In4MnMgSe8 (R3m, rhombohedral) by PET-OMat-S (machine-learned potential) (remark: not the ground state; without LO-TO splitting) -> highest optical phonon frequency at Γ 253 cm⁻¹
Y3SnN (Pm-3m) by SevenNet-l3i5 (machine-learned potential) (remark: without LO-TO splitting) -> highest optical phonon frequency at Γ 302 cm⁻¹
ZnAu2Ti (P4/mmm, tetragonal), in the TiAu2Al lattice by r2SCAN (remark: without LO-TO splitting) -> highest optical phonon frequency at Γ 216 cm⁻¹
TlCs4Sb3 (Pmm2, orthorhombic) by PET-MAD-S 1.6 (machine-learned potential) (remark: without LO-TO splitting) -> highest optical phonon frequency at Γ 159 cm⁻¹
Li2HgSiS3Se (Cm) by MACE-MPA-0 (machine-learned potential) (remark: without LO-TO splitting) -> highest optical phonon frequency at Γ 485 cm⁻¹
Ca3Hf2Te7 (I4/mmm) by MACE-MPA-0 (machine-learned potential) (remark: without LO-TO splitting) -> highest optical phonon frequency at Γ 186 cm⁻¹
CsScSe2 (R-3m, rhombohedral) by PBEsol (remark: without LO-TO splitting) -> highest optical phonon frequency at Γ 266 cm⁻¹
Ga4B3Sb7 (R3, rhombohedral) by MACE-MPA-0 (machine-learned potential) (remark: without LO-TO splitting) -> highest optical phonon frequency at Γ 411 cm⁻¹
BiSn3Pd4Ba2 (P-4m2, tetragonal) by PET-OMat-S (machine-learned potential) (remark: without LO-TO splitting) -> highest optical phonon frequency at Γ 156 cm⁻¹
CsPdO6Cl (P312) by PBEsol (remark: without LO-TO splitting) -> highest optical phonon frequency at Γ 706 cm⁻¹
Ni5Pt2Fe7 (P4/mmm, tetragonal) by PET-OMat-S (machine-learned potential) (remark: without LO-TO splitting) -> highest optical phonon frequency at Γ 271 cm⁻¹
Pt2HfS3Se3 (P3m1, trigonal) by rVV10 (remark: without LO-TO splitting) -> highest optical phonon frequency at Γ 308 cm⁻¹
BaPdSiGe2 (I4mm) by PET-OMAD-S (machine-learned potential) (remark: without LO-TO splitting) -> highest optical phonon frequency at Γ 282 cm⁻¹
Sn6AgCu (R-3, rhombohedral) by PBEsol (remark: without LO-TO splitting) -> highest optical phonon frequency at Γ 195 cm⁻¹
Fe2InSe2 (I4/mmm) by PET-OMat-S (machine-learned potential) (remark: without LO-TO splitting) -> highest optical phonon frequency at Γ 240 cm⁻¹
C6H28N6S6Ge2 (P-1), on the lattice of C6H28N6S6Sn2 by PBEsol (remark: without LO-TO splitting) -> highest optical phonon frequency at Γ 3280 cm⁻¹